revPBE run on TiCu (R-3m) finished: mean density of states in a window of roughly ±0.2 eV centred on EF = 1.084 states/eV per atom, average band velocity magnitude at EF = 3.457 10⁵ m/s
DFT (r2SCAN) run on Ti2NbN3 (Immm), +1.5% biaxial strain in the (001) plane finished: mean density of states in a window of roughly ±0.2 eV centred on EF = 0.416 states/eV per atom, strain energy = 7.453 meV/atom, average in-plane stress (σxx + σyy)/2 (tensile > 0) = 8.215 GPa
DFT (PBEsol) run on Cu2Al3 (P-3m1), +0.8% biaxial strain in the (0001) plane finished: mean density of states in a window of roughly ±0.2 eV centred on EF = 0.262 states/eV per atom, strain energy = 1.489 meV/atom, average in-plane stress (σxx + σyy)/2 (tensile > 0) = 1.973 GPa
MS2 run on ordered TiSnS3.5Se0.5, sheet, uniaxial ε = +3.2% along the shortest lattice translation finished: mean density of states in a window of roughly ±0.2 eV centred on EF = 0.132 states/eV per atom
DFT (PBE) run on La2AgZnSb4 (P-4m2), -1% isotropic strain within the (001) plane finished: mean density of states in a window of roughly ±0.2 eV centred on EF = 0.211 states/eV per atom, strain energy = 1.902 meV/atom, average in-plane stress (σxx + σyy)/2 (tensile > 0) = -1.043 GPa
DFT (LDA) run on rutile chromium dioxide (P4_2/mnm), uniaxial strain ∥ [001]: +1.5% finished: mean density of states in a window of roughly ±0.2 eV centred on EF = 0.240 states/eV per atom, DOS spin polarization near EF = 99.66 %, max. atomic spin moment ms = 1.962 μ_B
DFT (PBE) run on antiperovskite Sc3InN (Pm-3m) finished: mean density of states in a window of roughly ±0.2 eV centred on EF = 0.492 states/eV per atom
DFT (r2SCAN) run on hcp ruthenium, -1.2% isotropic strain within the (11-20) plane finished: mean density of states in a window of roughly ±0.2 eV centred on EF = 0.764 states/eV per atom, average band velocity magnitude at EF = 6.817 10⁵ m/s, strain energy = 9.293 meV/atom, average in-plane stress (σxx + σyy)/2 (tensile > 0) = -9.028 GPa